Calculated properties

compound, space group, case, functional, remark, result
TaGa2Al, I-4m2, -, GGA-PBEsol, -, phonon-limited resistivity at 300 K 26.5 μΩ cm
YAl2Ga2N5, R3m, -, r²SCAN, -, electron effective mass 0.26 electron masses
B2 RhAl, Pm-3m, -1% strain applied along the [110] axis, GGA-PBEsol, -, lowest optical phonon at the zone centre (negative if imaginary) 282.4 cm⁻¹
Cu2Si, P4/nmm, -, PET-OMat-S (machine-learned potential), without LO-TO splitting, highest zone-center phonon 363 cm⁻¹